DFT results

r2SCAN+rVV10 with HSE06 band edges run on SrCuSb (P63/mmc), O on Sb's site finished: E(0/-1) - E_VBM = 0.05 eV, E_CBM - E(0/-1) = 0.35 eV
r2SCAN with HSE06 band edges run on Cu2MgSiSe3S (Cm), interstitial H finished: E(+1/-1) - E_VBM = 0.93 eV, E_CBM - E(+1/-1) = 1.29 eV